Simulation summary

According to LDA, RP Ba2TiO4 (monodomain I4/mmm phase under (001) epitaxial strain of -2%, referred to ideal Ruddlesden-Popper axes a ≤ b, fixed-strain response at 0 K) (remark: the same calculation in r2SCAN+rVV10 missed its lab check) has a permittivity between fields of ±1 MV/cm (normal to the film) of 21.9, a polarization induced by 1 MV/cm (normal to the film) of 1.85 μC/cm² and an energy density stored at 1 MV/cm (normal to the film) of 0.91 J/cm³.
According to r²SCAN+rVV10 with PBEsol's Born charges and ε∞, perovskite BaTiO3 ((110) film at 0% biaxial strain, space group R3m, pseudocubic axes a ≤ b, single domain at 0 K and fixed strain) (remark: this method missed its lab check; the cell is polar, so this may be a frozen ferroelectric's response) has a permittivity between fields of ±1 MV/cm (normal to the film) of 38.0, a polarization induced by 1 MV/cm (normal to the film, in the stiffer sense) of 3.02 μC/cm² and an energy density stored at 1 MV/cm (normal to the film, in the stiffer sense) of 1.47 J/cm³.
According to PBEsol, perovskite CaTiO3 with 1 Ga for Ti and 1 Nb for Ti in 8 formula units (lowest arrangement found, stress-free, space group P1, pseudocubic axes a ≤ b ≤ c, single domain at 0 K and fixed strain) (remark: the same calculation in r2SCAN+rVV10 missed its lab check; functionals disagree on how polar it is; seems to include a switch that may be irreversible; the cell is polar, so this may be a frozen ferroelectric's response; r2SCAN+rVV10 overestimates undoped CaTiO3's permittivity) has a permittivity between fields of ±1 MV/cm (along b) of 160, a polarization induced by 1 MV/cm (along b, in the stiffer sense) of 10.68 μC/cm², an energy density stored at 1 MV/cm (along b, in the stiffer sense) of 4.10 J/cm³, a polarization induced by 1 MV/cm (along b, in the softer sense) of 17.56 μC/cm² and an energy density stored at 1 MV/cm (along b, in the softer sense) of 4.94 J/cm³.
According to LDA, rutile TiO2 with 1 Ti replaced by Ca and 2 interstitial hydrogen in a supercell of 16 formula units (configuration: lowest energy found, geometry: stress-free, space group: P1, axes: ideal rutile with a ≤ b, single domain, 0 K, fixed strain) (remark: the same calculation in r2SCAN+rVV10 missed its lab check; the rutile cell can't hold a distortion that may lower it; undoped rutile TiO2 comes out much too soft) has a permittivity between fields of ±1 MV/cm (along c) of 139, a polarization induced by 1 MV/cm (along c, in the stiffer sense) of 11.73 μC/cm², an energy density stored at 1 MV/cm (along c, in the stiffer sense) of 5.74 J/cm³, a polarization induced by 1 MV/cm (along c, in the softer sense) of 12.68 μC/cm² and an energy density stored at 1 MV/cm (along c, in the softer sense) of 6.35 J/cm³.
According to r²SCAN+rVV10 with PBEsol's Born charges and ε∞, (Ga, Nb) co-doped BaTiO3 perovskite (1 Ga and 1 Nb on Ti sites per 8 f.u.) (most stable arrangement identified, unstressed, Cm (No. 8), pseudo-cubic frame a ≤ b ≤ c, mechanically clamped monodomain at 0 K) (remark: this method missed its lab check; seems to include a switch that may be irreversible; the cell is polar, so this may be a frozen ferroelectric's response) has a permittivity between fields of ±1 MV/cm (along b) of 123, a polarization induced by 1 MV/cm (along b, in the stiffer sense) of 5.39 μC/cm², an energy density stored at 1 MV/cm (along b, in the stiffer sense) of 2.50 J/cm³, a polarization induced by 1 MV/cm (along b, in the softer sense) of 16.20 μC/cm² and an energy density stored at 1 MV/cm (along b, in the softer sense) of 6.07 J/cm³.
According to LDA, a rutile cell of 8 TiO2 formula units with 2 Ti replaced with Y and 1 O atom removed (lowest arrangement found, (110) film clamped to the lattice of SnO2, space group Imm2, the ideal rutile cell's axes a ≤ b, single domain at 0 K and fixed strain) (remark: the same calculation in r2SCAN+rVV10 missed its lab check; for one orientation of the dopants; undoped rutile TiO2 comes out much too soft) has a permittivity between fields of ±1 MV/cm (normal to the film) of 14.4, a polarization induced by 1 MV/cm (normal to the film, in the stiffer sense) of 1.18 μC/cm² and an energy density stored at 1 MV/cm (normal to the film, in the stiffer sense) of 0.59 J/cm³.
According to r²SCAN+rVV10 with PBEsol's Born charges and ε∞, NaCl-type MgO with 2 Be substituted for Mg per 16 formula units (one quasi-random cell, (001) film at 0% biaxial strain, space group Cm, pseudocubic axes a ≤ b, single domain at 0 K and fixed strain) (remark: not checked against measurements; r2SCAN+rVV10 misses the rise in permittivity seen in real (Be,Mg)O films) has a permittivity between fields of ±1 MV/cm (normal to the film) of 9.45, a polarization induced by 1 MV/cm (normal to the film, in the stiffer sense) of 0.75 μC/cm² and an energy density stored at 1 MV/cm (normal to the film, in the stiffer sense) of 0.37 J/cm³.
At the PBEsol level, NaCl-type MgO with 3 Be substituted for Mg per 16 formula units (most stable arrangement identified, unstressed, Cm (No. 8), pseudo-cubic frame a ≤ b ≤ c, mechanically clamped monodomain at 0 K) (remark: not checked against measurements; r2SCAN+rVV10 misses the rise in permittivity seen in real (Be,Mg)O films) shows a permittivity between fields of ±1 MV/cm (along a) of 9.70, a polarization induced by 1 MV/cm (along a, in the stiffer sense) of 0.77 μC/cm², an energy density stored at 1 MV/cm (along a, in the stiffer sense) of 0.38 J/cm³, a polarization induced by 1 MV/cm (along a, in the softer sense) of 0.77 μC/cm² and an energy density stored at 1 MV/cm (along a, in the softer sense) of 0.39 J/cm³.